DFT results

PBEsol run on VMoGe4 [P21/m], (100) surface, 12.6 Å film finished: near-Fermi-level density of states (DOS, window half-width ≈ 0.2 eV) = 0.732 states/eV per atom
LDA run on Cd2Zn2S3Se [Pmm2], Va_{S} (q = 0) (next to 2 Cd and 2 Zn), 32-atom cell, from the pure elements finished: energy of formation = 3.24 eV